Calculated properties

When the reaction N-H* + Ru(tmm)(CO)3 → N-Ru(CO)3(tmm·H)* (with one of the surface's NH2 pulled off it and onto the Ru in the product's settled form, so that the unit has no bond to the surface; Ru(tmm)(CO)3 = tricarbonyl(trimethylenemethane)ruthenium) on AlN(0001), with NH2 on three in four of the top Al atoms and NH3 on the rest (1.00 nm² cell) is calculated with optB88-vdW//r2SCAN+rVV10 (remark: not checked against measurements; a product has no bond to the surface, and might desorb; other bonds change too; the polar slab has an unscreened field), the reaction energy before product desorption, relative to the separated reactants, with the surface annealed is 1.16 eV. We ran r2SCAN+rVV10 on the reaction O-H* + IiPr → O* and (IiPr·H)* (IiPr = 1,3-diisopropylimidazol-2-ylidene) on methylated amorphous SiO2 (a model of SiOCH), with 2.8 Si-CH3 and 1.4 OH per nm² (1.45 nm² cell) (remark: one patch of a glass that a learned potential made; the slab may have a lower form) and found that its bond distance of the new H-C bond in the final state is 1.12 Å. We ran binary-encounter-Bethe (BEB) theory on Hartree-Fock orbitals with an ωB97M-V threshold on gaseous BMe(OMe)2 (name: dimethoxy(methyl)borane) (remark: not checked against measurements) and found that its electron-impact TICS at 12 eV is 0.131 Å², its electron-impact TICS at 15 eV is 0.845 Å², its electron-impact TICS at 20 eV is 3.30 Å², its electron-impact TICS at 30 eV is 7.57 Å², its electron-impact TICS at 50 eV is 11.5 Å² and its electron-impact TICS at 70 eV is 12.7 Å². When the gas-phase dissociation Mg(OH)(OMe)⁻ → Mg(OH)⁻ + OCH3 is calculated with ωB97M-V//ωB97X-D3(BJ) (remark: not checked against measurements), the E_diss at 0 K is 3.10 eV. When a freestanding Hf0.5Zr0.5O2 membrane with (111) faces and 5 cation layers, derived from the polar oIII polymorph (Pca2_1) (polar c axis, layer-by-layer Hf/Zr ordering, 6 adsorbed H2O per face per 45 Å² surface unit cell) is calculated with LDA on r2SCAN+rVV10 geometries (remark: not checked against measurements; includes the effect of the field from its faces' net charge), the surface excess energy per unit area relative to the parent crystal and gaseous H2O at 0 K, averaged over both sides is -1.286 J m-2 and the E_rel w.r.t. monoclinic P21/c bulk and H2O(g) at 0 K is -321.0 meV per cation. When a Zn atom (with a share of the trapped electrons; neighbours O at 2.07, 2.09 and 2.11 Å; nearest metal Zn at 2.79 Å; 1.62 Å from the defect) at an O vacancy (charge 0; the missing O was bonded to 1 In and 3 Zn; nearest metals Zn at 1.6 Å, In at 1.7 Å, Zn at 1.8 Å, Zn at 2.8 Å and Zn at 3.3 Å) in amorphous form of InGaZnO4 is calculated with HSE06 ΔSCF on r2SCAN geometries (remark: not checked against measurements; a learned potential made the glass; includes a lasting rearrangement of the glass), the ΔBE(Zn 2p) relative to the Zn mean in the defect-free film is 0.29 eV. We ran r²SCAN on an O atom (bonded to 1 Ga and 2 Zn; to 1 In, 1 Ga and 2 Zn without the defect; 2.64 Å from the defect) at interstitial H (charge -1; as a hydroxyl; nearest metals In at 2.5 Å, Zn at 2.6 Å, Ga at 2.6 Å, In at 2.6 Å and In at 3.0 Å) in amorphous In-Ga-Zn oxide (In:Ga:Zn = 2:1:1) (remark: not checked against measurements; a learned potential made the glass; it may ionize in a larger cell; metals trap two of the electrons, and in HSE06 such forms are almost never as stable as charge +1; includes a lasting rearrangement of the glass; without the cell's charged background, about 0.2 eV higher per unit of positive charge; with the core hole its sign may differ) and found that its O 1s XPS binding energy shift (initial-state approximation) referenced to the mean of all O sites in the defect-free film is -0.86 eV and its initial-state O 1s core-level shift (CLS) from the same atom's binding energy in the pristine structure is -0.82 eV. We ran transition-state theory on rev-vdW-DF2//r2SCAN+rVV10 on the etch step *Al + *OH + HF(g) + NH3(g) → *Al-F + H2O(g) + NH3(g) (HF turning OH into H2O, with NH3 as the proton's relay) on hydroxylated α-Al2O3(0001), with 15.3 bridging OH per nm² (1.37 nm² cell) (remark: not checked against measurements; a lower path may exist; a surface atom is also pulled from its site; the products lie above the transition state) and found that its base-10 logarithm of the forward rate constant in s⁻¹ at 25 °C, with the adsorbed state as the initial state is -16.3, its base-10 logarithm of the forward rate constant in s⁻¹ at 250 °C, with the adsorbed state as the initial state is -4.4 and its base-10 logarithm of the forward rate constant in s⁻¹ at 600 °C, with the adsorbed state as the initial state is 1.9.